Computed values

compound, space group, case, method, remark, energy of substitution [eV]
Na2LaBiTe4, P2/m, "strontium incorporated on the lanthanum sublattice, 1 of 4 replaced", SevenNet-0 (machine-learned potential), -, 0.68
MoAl5, R-3c, "silicon incorporated on the aluminum sublattice (next to 9 Al and 3 Mo), 1 of 40 replaced", GGA-PBEsol, -, 0.46
V3Mo8, C2/m, "chromium incorporated on the vanadium sublattice (site 2 of 2), 1 of 9 replaced", GGA-PBEsol, -, 0.57
AlB2, P6/mmm, "copper incorporated on the aluminum sublattice, 1 of 8 replaced", PET-MAD-S 1.6 (machine-learned potential), -, 0.90
Mg2Sn2GeO8, C2/m, "gallium incorporated on the tin sublattice, 1 of 4 replaced", AM05, doubtful: it includes the strain energy of another functional's geometry, 1.38
Pd2BiTe3, P-3m1, "selenium incorporated on the tellurium sublattice, 1 of 18 replaced", PET-OMAD-S (machine-learned potential), -, 0.04
KP2BiS6, P21, "selenium incorporated on the sulfur sublattice (site 2 of 6), 1 of 24 replaced", GGA-PBEsol, -, 0.36
Cu, Fm-3m, "arsenic at a substitutional site, 1 of 27 replaced", r²SCAN+SOC, doubtful: it includes the strain energy of another functional's geometry, 0.33
wolframite-type InVO4, P2/c, "hafnium incorporated on the indium sublattice, 1 of 4 replaced", r²SCAN, doubtful, -5.49
In2Ga3AlAs6, Pmm2, "selenium incorporated on the arsenic sublattice (site 4 of 4), 1 of 12 replaced", GGA-PBEsol, doubtful, -0.03
Ga7PAs2Sb4, Cm, "silicon incorporated on the arsenic sublattice (site 2 of 2), 1 of 6 replaced", GGA-PBEsol, -, 0.95
BaP10, Cmc21, "Pb substituting for P (site 6 of 8), 1 in 60", PET-OMat-S (machine-learned potential), -, 1.24
HfZrGe2, Pmc21, "Pb substituting for Ge (next to 2 Ge, 4 Hf and 3 Zr), 1 in 16", HSE, doubtful: it includes the strain energy of another functional's geometry, 2.13
Zr2Sn3S5Se5, P3m1, "iodine incorporated on the selenium sublattice (site 5 of 5), 1 of 15 replaced", r²SCAN+D3(BJ)-ATM, doubtful: it includes the strain energy of another functional's geometry, 0.28
Zn2SSe, Pmm2, "Te substituting for S (site 1 of 3), 1 in 6", GGA-PBEsol, -, 1.05
AuCu3, Pmmm, "palladium incorporated on the gold sublattice, 1 of 8 replaced", BEEF-vdW, doubtful: it includes the strain energy of another functional's geometry, -0.38
B2 OsSi, -, "copper incorporated on the osmium sublattice, 1 of 16 replaced", GGA-PBEsol, -, 1.89
tetragonal PbTiO3, P4mm, "Ag substituting for Ti, 1 in 8", PET-OMat-S (machine-learned potential), doubtful: it relaxed to a cell whose proportions differ from the given one's by over 8%, 10.46
Sc6GaN7, C2/m, "carbon incorporated on the nitrogen sublattice (site 4 of 4), 1 of 21 replaced", GGA-PBEsol, -, 4.11
Ba2GeSe4, P21/m, "Sn substituting for Ge, 1 in 4", PET-OMat-S (machine-learned potential), -, 0.03
perovskite YTiO3, Pnma, "W substituting for Ti, 1 in 8", HSE, doubtful: it includes the strain energy of another functional's geometry, 5.27
MoMnGaC, P63mc, "N substituting for C, 1 in 8", MACE-MPA-0 (machine-learned potential), -, -0.47
Cd3SeTe2, Cc, "arsenic incorporated on the selenium sublattice, 1 of 6 replaced", HSE, -, 2.31
La2Pt3NiSi4, C222, "arsenic incorporated on the silicon sublattice (site 2 of 3), 1 of 12 replaced", GGA-PBEsol, -, 0.63
Sc2Pd3Al, P-3m1, "cadmium incorporated on the aluminum sublattice, 1 of 8 replaced", r²SCAN+SOC, doubtful: it includes the strain energy of another functional's geometry, 0.68
Sr2CuO2ClBr, I4mm, "K substituting for Sr (site 1 of 2), 1 in 10", HSE, -, 3.42
antiperovskite Y3AlC, -, "zinc incorporated on the aluminum sublattice, 1 of 8 replaced", GGA-PBEsol, -, 1.00
Au4Ag, I4/mmm, "lithium incorporated on the silver sublattice, 1 of 5 replaced", GGA-PBEsol, -, -1.00
ScTi3, P63/mmc, "hafnium incorporated on the scandium sublattice, 1 of 6 replaced", r²SCAN, -, -0.25
In2Ga2P3As, Amm2, "titanium incorporated on the indium sublattice, 1 of 8 replaced", r²SCAN, -, -0.17
Mg2Cd2S3Te, R3m, "bismuth incorporated on the tellurium sublattice, 1 of 4 replaced", r²SCAN, -, 2.56
Sr2Cr3As2O2, C2, "silicon incorporated on the arsenic sublattice, 1 of 8 replaced", GGA-PBEsol, -, 0.93